Simulation summary

We ran HSE06 on Cu$_4$VO$_4$ (P2$_1$/m, monoclinic) and found that its net moment is 0.00 μB/atom. When Rb3Y2(AsO4)3 (C2/c) is calculated with r²SCAN, the bulk modulus is 76 GPa. When Cd3In2S6 (R3) is calculated with HSE06, the calculated least direct gap is 2.28 eV. When NbFeB (P$\bar{6}$2m, hexagonal) is calculated with r²SCAN, the density is 7.94 g/cm³, the energy above competing phases is 62 meV/atom, the cohesive energy is 6.27 eV/atom and the states at Fermi level is 0.40 per eV per atom.